{"formula": "sapphire (Al2O3)", "case": "Mg-for-Al substitution next to a Zr-for-Al substitution, charge +1, spin 1/2, about C1 symmetry, nucleus: Al with 6 O at 1.85 to 1.95 Å, 3.28 Å from the atom with the most spin", "xc": "hybrid DFT (HSE06)", "remark": "the isotropic part lacks core polarization", "isotropic ²⁷Al hyperfine coupling a [MHz]": -9.07, "axial ²⁷Al hyperfine coupling b (A∥ = a + 2b) [MHz]": 0.64}
{"formula": "wurtzite AlN", "sg": "P6_3mc", "case": "Hf-for-Al substitution next to a Zr-for-Al substitution, charge +1, spin 1/2, about C1 symmetry, nucleus: Al with 4 N at 1.87 to 1.91 Å, 3.09 Å from the atom with the most spin", "xc": "hybrid DFT (HSE06)", "remark": "the isotropic part lacks core polarization", "isotropic ²⁷Al hyperfine coupling a [MHz]": -6.34, "axial ²⁷Al hyperfine coupling b (A∥ = a + 2b) [MHz]": 3.34}